Density, by material and method

V3O7 (C2/c)
- calculated, r2SCAN+U: 3.59 g/cm³
- experiment: 3.58 g/cm³
- experiment: 3.46 g/cm³ (single crystal, macroscopic density)
- experiment: 3.61 g/cm³

PbUSiO6·H2O (P21/c)
- calculated, DFT (r2SCAN): 6.47 g/cm³
- experiment: 6.5 g/cm³ (kasolite)
- experiment: 6.46 g/cm³ (kasolite)

2H-BaCoO3 (P63/mmc)
- calculated, DFT-PBEsol: 6.293 g/cm³
- calculated, DFT-PBE: 6.05 g/cm³
- calculated, DFT (r2SCAN): 6.22 g/cm³
- experiment: 6.1 g/cm³ (BaNiO3 type)

B1 LiCl
- calculated, DFT-PBEsol: 2.172 g/cm³
- calculated, hybrid DFT (HSE06): 2.11 g/cm³
- calculated, DFT-PBE: 2.068 g/cm³
- experiment: 2.07 g/cm³ (cubic, 298 K)

B2 PdBe (Pm-3m)
- calculated, r2SCAN+rVV10: 8.69 g/cm³
- calculated, DFT-PBE: 8.47 g/cm³
- calculated, DFT (LDA): 8.99 g/cm³
- experiment: 8.54 g/cm³ (X-ray density)

layered perovskite Sr2TiO4
- calculated, DFT (LDA): 5.217 g/cm³
- calculated, DFT (r2SCAN): 5.01 g/cm³
- calculated, PBE0: 5.05 g/cm³
- experiment: 4.7 g/cm³

InOCl (Pmmn)
- calculated, vdW-DF3-opt2: 4.7 g/cm³
- calculated, rev-vdW-DF2: 4.64 g/cm³
- calculated, DFT (r2SCAN): 4.53 g/cm³
- experiment: 4.64 g/cm³

spinel CdGa2O4
- calculated, DFT (r2SCAN): 6.57 g/cm³
- calculated, DFT-PBEsol: 6.513 g/cm³
- calculated, hybrid DFT (HSE06): 6.57 g/cm³
- experiment: 6.62 g/cm³ (spinel, X-ray density)